Computed values

intermetallic Ta2Pt (I4/mcm), (100) slab, 12.7 Å thick film | r²SCAN | work function: 3.95 eV